Simulation summary

[BLYP+D3] ordered Ge1.5Si1.5N4 (Imm2), neutral N_i center, supercell of 28 atoms: calculated energy gap between occupied and unoccupied states = 0.000 eV
[LDA] SnGe3Si8 (P1), neutral Si vacancy (site 5 of 8), 24-atom cell: calculated energy gap between occupied and unoccupied states = 0.000 eV
[PBE] Hg2SSe (P3m1), under -3% of biaxial strain in the (0001) plane: calculated energy gap between occupied and unoccupied states = 0.000 eV, calculated largest E_g near the Fermi energy = 0.265 eV
[PBE] SnSi5 (P31m), neutral H interstitial, 36-atom cell: calculated energy gap between occupied and unoccupied states = 0.000 eV